* Sr3Mg3SeTeS4 (C2): DSH calculated band gap 3.15 eV